r²SCAN run on Ba4Os6O18Cl (I23) finished: states at Fermi level with spin-orbit coupling = 0.17 per eV per atom
r²SCAN run on Nb4AuC2 (Cmcm, No. 63) finished: states at Fermi level with spin-orbit coupling = 0.42 per eV per atom
r²SCAN run on ScRhPt6 (P4/mmm, No. 123) finished: states at Fermi level with spin-orbit coupling = 1.02 per eV per atom, cohesive energy with spin-orbit coupling = 5.53 eV/atom
r²SCAN run on Pt2Zn (Pnma, No. 62) finished: states at Fermi level with spin-orbit coupling = 0.50 per eV per atom, cohesive energy with spin-orbit coupling = 4.34 eV/atom
r²SCAN run on Ti2FeNiIr2Al2 (P-4m2, No. 115) finished: states at Fermi level with spin-orbit coupling = 0.42 per eV per atom, cohesive energy with spin-orbit coupling = 5.62 eV/atom
r²SCAN run on La2Cu4AlSn3 (P-4m2, No. 115) finished: states at Fermi level with spin-orbit coupling = 0.39 per eV per atom
r²SCAN run on BaMg9Pt2 (I41/amd, No. 141) finished: states at Fermi level with spin-orbit coupling = 0.57 per eV per atom
r2SCAN+rVV10 run on La3Bi2Se (P-3m1, No. 164) finished: states at Fermi level with spin-orbit coupling = 0.37 per eV per atom
r²SCAN run on Ta6Co7 (R-3m) finished: states at Fermi level with spin-orbit coupling = 0.84 per eV per atom, cohesive energy with spin-orbit coupling = 6.09 eV/atom
r²SCAN run on Bi2V3S6 (P63/mcm, No. 193) finished: states at Fermi level with spin-orbit coupling = 0.09 per eV per atom
r²SCAN run on La3Pt8Sn (R3m) finished: states at Fermi level with spin-orbit coupling = 0.55 per eV per atom
r2SCAN+rVV10 run on Ca4SbTe3 (Pm-3m, No. 221) finished: states at Fermi level with spin-orbit coupling = 0.42 per eV per atom
r²SCAN run on Sc5Bi2As2 (Cmce) finished: states at Fermi level with spin-orbit coupling = 0.59 per eV per atom
r²SCAN run on WRh4Zn3 (P4/mmm, No. 123) finished: states at Fermi level with spin-orbit coupling = 0.29 per eV per atom, cohesive energy with spin-orbit coupling = 4.54 eV/atom
r²SCAN run on LaRuSn (Pnma, No. 62) finished: states at Fermi level with spin-orbit coupling = 0.62 per eV per atom
r²SCAN run on CoSn4 (P4/mmm, No. 123) finished: states at Fermi level with spin-orbit coupling = 0.40 per eV per atom
r2SCAN+rVV10 run on BaZnBi3 (Pmn21, No. 31) finished: states at Fermi level with spin-orbit coupling = 0.35 per eV per atom
r2SCAN+rVV10 run on InAl2SnSe6 (C2/c) finished: states at Fermi level with spin-orbit coupling = 0.22 per eV per atom
r²SCAN run on HfPdPt (I4mm, No. 107) finished: states at Fermi level with spin-orbit coupling = 0.54 per eV per atom
r²SCAN run on L12 TbTl3 finished: states at Fermi level with spin-orbit coupling = 0.56 per eV per atom
r²SCAN run on CoNi8Ir2 (C2/m, No. 12) finished: states at Fermi level with spin-orbit coupling = 1.04 per eV per atom, cohesive energy with spin-orbit coupling = 4.89 eV/atom
r²SCAN run on Sc4InBiO (Cmcm, No. 63) finished: states at Fermi level with spin-orbit coupling = 0.46 per eV per atom
r²SCAN run on Hf3Au2In3 (P-62m) finished: states at Fermi level with spin-orbit coupling = 0.55 per eV per atom
r²SCAN run on BaCaLa2Pt (P4/mmm, No. 123) finished: states at Fermi level with spin-orbit coupling = 0.90 per eV per atom
r²SCAN run on Ta3W (Cmcm, No. 63) finished: states at Fermi level with spin-orbit coupling = 0.93 per eV per atom, cohesive energy with spin-orbit coupling = 7.58 eV/atom
r2SCAN+rVV10 run on MgTlP (R-3m, No. 166) finished: states at Fermi level with spin-orbit coupling = 0.07 per eV per atom
r2SCAN+rVV10 run on VSiTe3 (P-1, No. 2) finished: states at Fermi level with spin-orbit coupling = 0.37 per eV per atom
r²SCAN run on Y3RhPt2Zn3 (P-62m, No. 189) finished: states at Fermi level with spin-orbit coupling = 0.55 per eV per atom, cohesive energy with spin-orbit coupling = 4.50 eV/atom
r2SCAN+rVV10 run on PdCr2Te6 (P-31m) finished: states at Fermi level with spin-orbit coupling = 0.43 per eV per atom
r²SCAN run on Nb2V2W3 (C2/m, No. 12) finished: states at Fermi level with spin-orbit coupling = 0.90 per eV per atom, cohesive energy with spin-orbit coupling = 6.40 eV/atom
r2SCAN+rVV10 run on Ca3Ga2Sb4 (C2/c) finished: states at Fermi level with spin-orbit coupling = 0.013 per eV per atom
r²SCAN run on Ta4Mo3Mn (P4/mmm, No. 123) finished: states at Fermi level with spin-orbit coupling = 0.55 per eV per atom